compound, symmetry, system, method, "mean width of the phonons, as a share of their frequency, at 600 K by the Boltzmann equation in r2SCAN+U, with one element's mass changed [%]", "share of the heat-carrying phonons' scattering that is by four-phonon collisions at 600 K by the Boltzmann equation in r2SCAN+U, with one element's mass changed [%]"
Y3Ga3Cr2O12, Ia-3d, "temperature: 600, mass of: Ga, mass: 27.0", "Boltzmann equation in r²SCAN+U, with Ga's mass set to 27", 2.68, 5.0